First-principles data

- amorphous InGaZnO₄ with a low mass density of 5.53 g cm⁻³, O atom (neighbours Ga at 1.84 Å (which has 4 O), Ga at 1.86 Å (3 O), In at 2.30 Å (6 O); 2.48 Å from the defect) at an O vacancy (charge +1; the missing O was bonded to 2 Ga and 3 Zn; nearest metals Ga at 1.6 Å, Zn at 2.3 Å, Zn at 2.4 Å, Ga at 2.4 Å and Zn at 2.4 Å): LAK on r2SCAN geometries (remark: not checked against measurements; a learned potential made the glass; this form is never the stable one in HSE06) isotropic hyperfine interaction constant of the ¹⁷O nucleus -61.8 MHz, smallest-magnitude principal component of the oxygen-17 hyperfine interaction -49.7 MHz, ¹⁷O hyperfine coupling A_yy (intermediate-magnitude principal value) -50.1 MHz, principal ¹⁷O hyperfine coupling constant of largest magnitude -85.8 MHz
- amorphous In-Zn oxide (In:Zn = 1:1), O atom (neighbours Zn at 1.96 Å (which has 4 O), In at 2.04 Å (5 O), In at 2.14 Å (5 O); 3.66 Å from the defect) at an O vacancy holding two H (charge +1; as two H on metals; the missing O was bonded to 2 In and 1 Zn; nearest metals Zn at 1.8 Å, In at 2.1 Å, In at 2.2 Å, In at 3.2 Å and In at 3.4 Å): HSE06 on r2SCAN geometries (remark: a learned potential made the glass; the structure isn't a minimum in HSE06; this form is never the stable one in HSE06) isotropic hyperfine interaction constant of the ¹⁷O nucleus -5.7 MHz, smallest-magnitude principal component of the oxygen-17 hyperfine interaction 1.8 MHz, ¹⁷O hyperfine coupling A_yy (intermediate-magnitude principal value) 2.1 MHz, principal ¹⁷O hyperfine coupling constant of largest magnitude -21.1 MHz